LiErS2 [R-3m]; PBEsol+SOC; magnetization M: 0.70 Bohr magnetons per atom
Co [P6/mmm], (0001) surface, 10.4 Å film; DFT-LDA; magnetization M: 1.61 Bohr magnetons per atom
CrMn2Co [P4/mmm], (1 1 0) slab, 8.1 Å thick film; DFT (PBEsol) (remark: doubtful); magnetization M: 1.18 Bohr magnetons per atom
RbKMoCl4Br2 [C2]; DFT (PBEsol); magnetization M: 0.22 Bohr magnetons per atom
Sc2RuSn, thin film exposing the (110) face, about 9 Å thick, orientation given in the ordered crystal's axes, with iron in place of the outermost ruthenium; hybrid DFT (HSE06); magnetization M: 0.32 Bohr magnetons per atom
Ti4NbGa3 [I4/mcm]; hybrid DFT (HSE06); magnetization M: 0.39 Bohr magnetons per atom
Co3Ga [I4/mmm], (100) surface, 5.4 Å film; DFT (PBEsol); magnetization M: 1.06 Bohr magnetons per atom
Fe2Co3Ga [P-3m1]; DFT (r2SCAN); magnetization M: 1.67 Bohr magnetons per atom